Calculated properties

CeBaLiTe<sub>3</sub> (Cmcm, No. 63) by r2SCAN+rVV10 shifted to the HSE06 gap → calculated energy difference ΔE (absorption onset minus band gap) 1.34 eV, direct optical absorption onset E<sub>onset</sub> at 10 μm⁻¹ 3.37 eV, linear absorption coefficient (direct transitions, 589 nm) 0.075 per μm, ideal solar cell efficiency for a 0.5 μm thick absorber with direct absorption only 4.3 %
Rh<sub>5</sub>NiSc<sub>6</sub> (Immm, No. 71) by r²SCAN → calculated energy gap 0.0 eV
RuCoLa<sub>3</sub> (P2<sub>1</sub>/m, No. 11) by r²SCAN → smallest cobalt–cobalt separation d<sub>min</sub> 2.34 Å, closest La–Co contact distance 2.40 Å, closest La–Ru contact distance 2.49 Å
Ti (titanium) (Ibam, No. 72) by r²SCAN → Ti-3d N(E<sub>F</sub>) per eV per Ti atom 0.90
Mn<sub>2</sub>ThSi<sub>2</sub> (I4/mmm, No. 139) by r²SCAN → density of electronic states at ε<sub>F</sub> 0.36 per eV per atom
Ga<sub>5</sub>Ir<sub>6</sub>Ti (Immm, No. 71) by r²SCAN → 400–700 nm absorption cross section per volume of a sphere in water in the small-particle limit 12 μm²/μm³, 700–1350 nm absorption cross section per volume of a sphere in water in the small-particle limit 4.4 μm²/μm³
C<sub>9</sub>H<sub>8</sub>MgN<sub>2</sub>O<sub>6</sub> (Cc, No. 9) by r2SCAN+rVV10 → shear modulus 9.9 GPa, Young's modulus 25.8 GPa, Poisson coefficient 0.31, ρ<sub>calc</sub> 1.79 g cm⁻³, modulus of hydrostatic compression 14.8 GPa, universal elastic anisotropy (A<sub>U</sub>) 3.8
Ga<sub>2</sub>AgCa<sub>3</sub> (Cmmm, No. 65) by r²SCAN → unscreened intraband plasma energy 5.66 eV, minimum unscreened plasma energy over polarizations 5.49 eV, lowest plasmon energy ħω_pl 11.24 eV, localized surface plasmon resonance quality factor −ε<sub>1</sub>/ε<sub>2</sub> at 633 nm 0.84, fraction of incident sunlight absorbed by an opaque specimen 31 %, luminous transmittance of a 10 nm thick film 44 %
NaYZnS<sub>3</sub>O<sub>12</sub> (R3c, No. 161) by r2SCAN with spin–orbit coupling → valence-band spin splitting Δ<sub>v</sub> 0.00 meV, spin-orbit-induced spin splitting in the conduction band 0.00 meV
ScKGeBr<sub>6</sub> (P-31c, No. 163) by r2SCAN+rVV10 → DOS effective mass m<sub>d</sub>* of the conduction band 29 mₑ, effective density of states for electrons at T = 300 K 3.9e+21 cm^-3, energy difference between the first and second conduction bands 0.00 eV, hole eff. mass 8.9 mₑ, density of states effective mass of holes 15 mₑ, VB effective density of states at 300 K 1.5e+21 cm^-3
Pt<sub>2</sub>MoGeSi<sub>2</sub> (Pmc2<sub>1</sub>, No. 26) by r²SCAN → Mo-4d N(E<sub>F</sub>) per eV per Mo atom 0.43, Pt-5d N(E<sub>F</sub>) per eV per Pt atom 0.12, Ge-4s N(E<sub>F</sub>) per eV per Ge atom 0.039, Ge-4p N(E<sub>F</sub>) per eV per Ge atom 0.14, Si-3p N(E<sub>F</sub>) per eV per Si atom 0.091
BaTc(PO4)2 (C2/m) by r2SCAN shifted to the HSE06 gap → n(0) 1.79, electronic dielectric constant 3.21, refractive index n (λ = 589 nm) 1.83, zero-frequency electronic birefringence Δn(0) 0.014, optical anisotropy Δn (589 nm) 0.023, V-number 28
FrCuPuS3 (Cmcm) by r2SCAN+rVV10 → VB effective density of states at 300 K 1e+20 cm^-3, energy offset ΔE to the next same-spin valence band 0.20 eV, magnitude of the VBM offset between spin channels 0.39 eV
CrSbO<sub>5</sub> (C2/c, No. 15) by r2SCAN+U shifted to the HSE06 gap → n(0) 2.07, electronic dielectric constant 4.27, refractive index n (λ = 589 nm) 2.18, zero-frequency electronic birefringence Δn(0) 0.128, optical anisotropy Δn (589 nm) 0.173, direct optical absorption onset E<sub>onset</sub> at 1 μm⁻¹ 2.56 eV
HfTl<sub>4</sub>Te<sub>4</sub> (R-3, No. 148) by r2SCAN+rVV10 → number of 5p electrons per tellurium atom in filled states 4.4, barycentre of the filled part of the Te 5p band referenced to the valence band edge E<sub>v</sub> -2.24 eV
ZrCrBa<sub>2</sub>O<sub>6</sub> (I4/mmm, No. 139) by r2SCAN+U → electron eff. mass (ab plane) 0.53 mₑ
AlRhCoMg (F-43m, No. 216) by r²SCAN → Bader partial charge averaged over Mg sites 1.59 e, Bader partial charge averaged over Co sites -0.95 e, Bader partial charge averaged over Rh sites -2.32 e, Bader partial charge averaged over Al sites 1.68 e
GaMnPt<sub>2</sub> (P4/mmm, No. 123) by r²SCAN → V/N 15 Å3/atom
Rh4Ga3Si (I4/mmm) by r²SCAN → 400–700 nm absorption cross section per volume of a sphere in water in the small-particle limit 16 μm²/μm³, 700–1350 nm absorption cross section per volume of a sphere in water in the small-particle limit 6.4 μm²/μm³
PdNi<sub>8</sub>P<sub>2</sub> (P-1, No. 2) by r²SCAN → Bader partial charge averaged over Ni sites 0.11 e, Bader partial charge averaged over Pd sites -0.30 e, Bader partial charge averaged over P sites -0.27 e
PuCe<sub>2</sub>Cs<sub>3</sub>Te<sub>6</sub> (C2/m, No. 12) by r2SCAN+rVV10 shifted to the HSE06 gap → n(0) 2.24, electronic dielectric constant 5.00, refractive index n (λ = 589 nm) 2.37, zero-frequency electronic birefringence Δn(0) 0.118, optical anisotropy Δn (589 nm) 0.182, direct optical absorption onset E<sub>onset</sub> at 1 μm⁻¹ 2.23 eV
Mo<sub>2</sub>MnFrO<sub>8</sub> (C2/m, No. 12) by r2SCAN+U → closest Mo–O contact distance 1.73 Å, closest Mn–O contact distance 1.92 Å, closest Fr–O contact distance 3.29 Å
C<sub>14</sub>H<sub>13</sub>N<sub>3</sub>O<sub>7</sub> (P-1, No. 2) by r2SCAN+rVV10 → E<sub>form</sub> -0.3 eV per atom
CoBiLiF<sub>6</sub> (P-31c, No. 163) by r2SCAN+U → magnetic moment per atom 0.0 μB per atom
Cu<sub>3</sub>Ni<sub>2</sub>Ca (P6/mmm, No. 191) by r²SCAN → real part ε<sub>1</sub> of the complex permittivity for 633 nm light -5.0, absorptive part ε<sub>2</sub> of the complex permittivity for 633 nm light 16
Au<sub>4</sub>Ag<sub>4</sub>Cu (I4/mmm, No. 139) by r²SCAN → V<sub>zz</sub>(Cu) -1.01 ×10²¹ V/m², quadrupole asymmetry parameter for copper 0.00, absolute value of eQV_zz/h at the copper nucleus 5.39 MHz, frequency of the uppermost Cu NQR line 2.70 MHz, V<sub>zz</sub>(Ag) 2.15 ×10²¹ V/m², quadrupole asymmetry parameter for silver 0.27
InSr<sub>2</sub>NaCl<sub>6</sub> (R3, No. 146) by r2SCAN+rVV10 → V/N 31 Å3/atom
MoTa<sub>3</sub> (Cmmm, No. 65) by r²SCAN → unscreened intraband plasma energy 7.10 eV, minimum unscreened plasma energy over polarizations 6.45 eV, lowest plasmon energy ħω_pl 22.83 eV, localized surface plasmon resonance quality factor −ε<sub>1</sub>/ε<sub>2</sub> at 633 nm 0.13, fraction of incident sunlight absorbed by an opaque specimen 35 %, luminous transmittance of a 10 nm thick film 27 %
In<sub>5</sub>CrZr (P4/mmm, No. 123) by r²SCAN → ω<sub>p</sub> 4.04 eV, rms Fermi velocity ⟨v_F²⟩^(1/2) 5.97 ×10⁵ m/s, ρ·λ 20.9 ×10⁻¹⁶ Ω m², ħω_p,min 1.91 eV, maximum Drude plasma frequency 4.76 eV, resistivity × MFP along the best axis 16.0 ×10⁻¹⁶ Ω m²
SnRb<sub>4</sub>SiSe<sub>6</sub> (P1, No. 1), 119Sn Mössbauer parameters by r2SCAN+rVV10 → Sn isomer shift relative to CaSnO<sub>3</sub> or SnO<sub>2</sub> 1.49 mm/s, Sn quadrupole splitting 1.12 mm/s, V<sub>zz</sub>(Sn) -12.1 ×10²¹ V/m², quadrupole asymmetry parameter for tin 0.84
Al<sub>2</sub>YbSe<sub>4</sub> (Cccm, No. 66) by r²SCAN → avg. Bader vol. (Yb) 18.6 Å3, avg. Bader vol. (Al) 6.0 Å3, avg. Bader vol. (Se) 35.8 Å3
Al<sub>2</sub>Ca<sub>2</sub>SrGe<sub>2</sub> (Immm, No. 71) by r²SCAN (remark: metallic, and in good metals electrons carry most of the heat) → electronic thermal conductivity from the Wiedemann–Franz law at 300 K 16 W m⁻¹ K⁻¹, K/μ 1.29, longitudinal sound velocity 5.47 km/s, shear-wave speed c<sub>s</sub> 3.38 km/s, average elastic wave velocity v<sub>m</sub> 3.72 km/s, Debye temperature θ<sub>D</sub> 375 K, minimum phonon thermal conductivity 0.78 W m⁻¹ K⁻¹